Calculated properties

[r2SCAN] SrZrV2O8 (space group P-3m1): volume = 16 Å^3/atom
[PBEsol] Na2PtSe2 (space group Cmc21), uniaxial [010] strain of +2.4%, laterally clamped (remark: without LO-TO splitting): ω_max(Γ) = 222 cm⁻¹